Simulation summary

- free-standing (011) slab of nonpolar orthorhombic (Pbcn) Hf$_{0.5}$Zr$_{0.5}$O$_2$ with 7 cation layers, orientation given in the axes of a 4.9 × 5.7 × 5.2 Å cell, Hf planes alternating with Zr planes, both faces clean: r2SCAN+rVV10 (remark: not checked against measurements) layer-resolved ECoN, cation layer 1 from the higher-E$_{vac}$ surface 4.5, layer-resolved ECoN, cation layer 2 from the higher-E$_{vac}$ surface 5.6, layer-resolved ECoN, cation layer 3 from the higher-E$_{vac}$ surface 5.9, layer-resolved ECoN, cation layer 4 from the higher-E$_{vac}$ surface 5.8, layer-resolved ECoN, cation layer 5 from the higher-E$_{vac}$ surface 5.9, layer-resolved ECoN, cation layer 6 from the higher-E$_{vac}$ surface 5.6
- m-HfO$_2$ ($\bar{1}$01) slab in vacuum (P21/c, 8 cation layers), 1 substitutional (NH)_O per 35 Å² of each surface: r2SCAN+rVV10 (remark: not checked against measurements) ECoN in cation layer 1 from the surface (mean of both sides) 5.2, ECoN in cation layer 2 from the surface (mean of both sides) 6.8, ECoN in cation layer 3 from the surface (mean of both sides) 6.7, ECoN in cation layer 4 from the surface (mean of both sides) 6.8